Calculated properties

1. trigonal Zn₂SeCl₂ in P3̄m1, no. 164, on the lattice of Zn2SCl2: SevenNet-0+D3(BJ) (machine-learned potential) lowest optical phonon frequency at Γ (imaginary shown as negative) 69.82 cm^-1
2. LiAgAl2Te4 in I-42m: PET-OMat-S (machine-learned potential) elastic tensor component C44 17.56 GPa, max. Γ phonon freq. (computed cell) 350.6 cm^-1, ν (Hill average) 0.315, polycrystalline P-wave velocity 3.462 km/s, speed of sound (shear waves, polycrystal) 1.801 km/s, Debye characteristic temperature from elastic data 191.5 K